DFT results

1. IGZO (P2/m), H in an interstitial position (Hᵢ), Ga and Zn ordered in rows, charge +1, atom: O with 1 H at 0.97 Å, 1 Ga at 1.94 Å and 2 Zn at 2.08 to 2.09 Å, 1.0 Å from the defect: PBEsol ΔSCF on r2SCAN geometries (remark: such values missed their lab check) O 1s XPS chemical shift vs. the equivalent site in the defect-free crystal 2.10 eV, O 1s BE shift referenced to the mean over O sites in the pristine host 2.19 eV
2. cubic diamond (carbon), complex of a substitutional O impurity and a substitutional N impurity (OC–NC), charge +1, atom: O with 3 C at 1.51 to 1.52 Å, part of the defect: HSE06 ΔSCF on r2SCAN geometries (remark: such values missed their lab check) O 1s core-level binding energy shift relative to interstitial O in charge state 0 3.33 eV